First-principles data

crystal	symmetry	functional	remark	E_mix (ref. In2GaAl3N6 and In2GaSc3N6, both P31m) [meV/atom]
AlSc2GaIn2N6	Cm	rVV10	doubtful: it includes the strain energy of another functional's geometry	-4.706
Al2ScGaIn2N6	Cm	r2SCAN	doubtful: it includes the strain energy of another functional's geometry	-13.06